Calculated properties

| Formula | Space group | System | Functional | Remark | Calculated bandgap [eV] | experiment |
|---|---|---|---|---|---|---|
| Ba4SbICl4 | Cm | - | HSE06 | - | 2.25 | - |
| Cd2HgTe3 | P-4m2 | - | HSE06 | - | 0.92 | - |
| TlCdF2Cl | No. 99 | - | r2SCAN+rVV10 | - | 2.94 | - |
| Ti2Sn3S7Se3 | No. 156 | +0.75% [11-20] uniaxial strain | rVV10 | doubtful: the cells may differ in a second way, such as a distortion that only some of them made, so their differences needn't come from the stated change | 0.21 | - |
| CsScO2 | No. 194 | in the CsLuO2 lattice | PBEsol | - | 2.37 | - |
| BC8 silicon | - | +3% [001] uniaxial strain | LDA | - | 0.00 | unstrained Si (BC8, Ia-3): band gap 0.03 eV (direct) |
| SiO2 | P21/c | -1.6% biaxial strain in the (001) plane | PBEsol | - | 5.61 | unstrained SiO2 (phase not stated): band gap 9.0 eV (indirect) |
| BaAl2 | No. 227 | - | HSE06 | - | 0.00 | - |
| Y3CuGa2Al3 | No. 189 | - | MS0 | - | 0.00 | - |
| Mg2Cd3Se5 | R-3m | - | HSE06 | - | 1.14 | - |
| ZrP2O6F2 | No. 164 | +2% equibiaxial strain in (0001) | B3LYP | - | 6.04 | - |
| NaAgF6 | No. 148 | +2% uniaxial deformation along [1-100], cell otherwise fixed | GW (G0W0@HSE06) | - | 6.10 | - |
| HfSiGe2O8 | No. 10 | - | r2SCAN | - | 2.54 | - |
| Ta3Nb4 | No. 139 | - | r2SCAN+D3(BJ) | - | 0.00 | - |
| Au5InF8 | I-4 | on the lattice of Ag5InF8 | HISS | doubtful | 0.52 | - |
| AlB2-type chromium diboride | - | - | SCAN | - | 0.00 | band gap 0 eV (a metal, no gap) |